rSCAN predicts that a two-dimensional (2D) nanosheet of ZrSn2S6 has a CBM depth below vacuum of 5.72 eV. DFT (PBEsol) predicts that the (010) surface of In2Al2N3As (No. 8) (film thickness 8.8 Å) has a CBM depth below vacuum of 4.45 eV. DFT (PBE) predicts that the (100) surface of PdPtSi2 (No. 31) (film thickness 7.2 Å) has a surface energy per unit area of 1.38 J m⁻². DFT (PBE) predicts that the (0001) surface of layered hexagonal AlN (P63/mmc) (10.5 Å film) has an ionization potential (IP) of 5.34 eV. In experiments on AlN (P63mc), the ionisation energy is 9.5 eV (air-exposed epitaxial film, unchanged after sputter and anneal, synchrotron ARUPS). DFT (r2SCAN) gives the (010) surface of TiSi (Cmmm) (6.2 Å film) a work function Φ of 3.56 eV. DFT (PBEsol) predicts that Zn3CdTe4 (P-43m) has a highest Γ-point phonon frequency of the simulation cell of 178.5 cm^-1 and a mixing energy relative to CdTe and ZnTe in the F-43m structure of 9.354 meV atom⁻¹. r2SCAN+D3(BJ) gives the (11-20) surface of rhombohedral CdSnO3 (film thickness 8.2 Å) (remark: doubtful: it includes the strain energy of another functional's geometry) a surface energy per unit area of 1.48 J m⁻². HSE06@PBE gives ZnO (No. 136) a calculated band gap Eg of 2.49 eV. Measurements on ZnO (wurtzite, P63mc) find a band gap of 3.2 eV. DFT (PBEsol) predicts that the (010) surface of Bi3SbSe3Te3 (Cm) (4.2 Å film) has a calculated direct gap Eg,dir of 1.363 eV. DFT (PBE) gives In6P4SbAs (No. 8) (remark: doubtful: it includes the strain energy of another functional's geometry) a mixing energy relative to In3P2As and In3P2Sb in the Imm2 structure of 3.443 meV atom⁻¹. DFT (r2SCAN) predicts that CdHg2S3 (No. 36) has a density of 6.533 g/cm^3, an average nearest-neighbor distance of 2.551 Å, a lattice parameter along the a axis of 12.54 Å, a b-axis lattice constant of 7.245 Å, a unit-cell edge length c of 6.821 Å and a mean separation ⟨d⟩ between cadmium and its 4 closest neighbors of 2.545 Å. hybrid DFT (HSE06) predicts that the (010) surface of Sn2STe (No. 8) (film thickness 6.4 Å) (remark: doubtful: the step to a band edge, which was taken from another method's bands, may not hold here) has a CBM depth below vacuum of 4.02 eV. revPBE predicts that W6Mo (No. 12) has a calculated band gap Eg of 0.00 eV. PBE+D3(BJ) gives a two-dimensional (2D) nanosheet of H4MgCdO4 (No. 12) (1L nanosheet) an ionization potential (IP) of 4.21 eV. DFT (PBEsol) predicts that the point defect N_O (site 1 of 3) in Ta2O5 (No. 55) (1-in-20 replacement) has a substitution energy of 4.89 eV. PET-OMat-S (machine-learned potential) gives zinc-blende SiGe a ΔH_mix from the Fd-3m end members Ge and Si of 25.61 meV atom⁻¹. DFT (r2SCAN) predicts that Mg4ZnO5 (No. 166) has a lattice parameter along the a axis of 2.979 Å and a unit-cell edge length c of 36.45 Å. DFT (PBEsol) predicts that the point defect B_C in Zr2AlC MAX phase (B doping level: 12.5%) (remark: doubtful: the average over energy may be far from the value at the Fermi level itself, and can even change the other way) has an electronic density of states near the Fermi level (within about 0.4 eV) of 0.451 states/eV per atom. DFT (PBE) predicts that the (100) surface of MnP-type NiSi (No. 62) (film thickness 10.2 Å) has a work function Φ of 4.74 eV. In experiments on NiSi (Pnma), the work function is 4.7 eV. optB88-vdW gives the point defect Ge_Si× in Mg2GeSiO6 (No. 146) (40-atom host supercell, chemical potentials taken from the elemental phases) (remark: doubtful: it includes the strain energy of another functional's geometry) an E_form of 3.29 eV. AM05 predicts that Cd8SSeTe6 (Pmm2) has a calculated band gap Eg of 0.48 eV. DFT (PBE) predicts that Cu2SeSO8 (Amm2) has a hole effective mass (harmonic mean over directions) of 1.832 m₀ and a maximum local spin moment of 0.787 μ_B. DFT (r2SCAN) gives the point defect Si_As in In2PAs (No. 166) (Si doping level: 14.3%) a lattice parameter along the a axis of 3.918 Å, a unit-cell edge length c of 19.71 Å, a mean dopant–neighbour distance over the 6 closest atoms of 2.845 Å and a change in cell volume per atom of -0.182 %. RPBE predicts that B2 AlRu (Pm-3m) has an electronic density of states near the Fermi level (within about 0.2 eV) of 0.809 states/eV per atom and a Fermi-surface average of vF of 5.470 10⁵ m/s. GLLB-SC predicts that GaS (No. 187) has a hole effective mass (harmonic mean over directions) of 0.530 m₀. optB88-vdW gives a two-dimensional (2D) nanosheet of BiSbSe2Te (No. 160) (1L nanosheet) (remark: doubtful) a CBM depth below vacuum of 5.12 eV. DFT (PBEsol) gives the point defect v_Ge× in α-quartz GeO2 (No. 154) (27-atom host supercell) a net magnetic moment of the simulation cell (spin only) of 4 μ_B. HSE06@PBE gives the (010) surface of HfZrO4 (No. 11) (film thickness 5.4 Å) an ionization potential (IP) of 6.99 eV. rev-vdW-DF2 predicts that a two-dimensional (2D) nanosheet of WMoTe4 (No. 8) (2L) (remark: doubtful) has an ionization potential (IP) of 4.73 eV. DFT (PBEsol) predicts that the (110) surface of V5S4 (No. 87) (film thickness 18.8 Å) has a work function Φ of 3.64 eV. WC gives the (110) surface of Nb2RhGa (No. 47) (film thickness 6.9 Å) an electronic density of states near the Fermi level (within about 0.2 eV) of 0.815 states/eV per atom. SCAN predicts that Ga2AlP2As (P3m1) has a hole effective mass (harmonic mean over directions) of 0.201 m₀.